ZnSnTe2 (space group P4/mmm, tetragonal) by LDA (VWN) (remark: doubtful: it includes the strain energy of another functional's geometry) → energy of mixing from SnTe and ZnTe in the Fm-3m structure 65.91 meV/atom